DFT results

1. InGa3P2As2 (P3m1): r²SCAN (remark: without LO-TO splitting) highest-frequency Γ mode without LO–TO splitting 367 cm^-1
2. thortveitite (Sc2Si2O7), -1.5% biaxial strain in the (100) plane: r²SCAN+D3(BJ)-ATM (remark: without LO-TO splitting) highest-frequency Γ mode without LO–TO splitting 1165 cm^-1
3. F5 Li2 Mo1 O1 (Cm, #8): r²SCAN (remark: without LO-TO splitting) highest-frequency Γ mode without LO–TO splitting 984 cm^-1
4. Y2Sc2AlN5 (R3m): PBEsol (remark: without LO-TO splitting) highest-frequency Γ mode without LO–TO splitting 639 cm^-1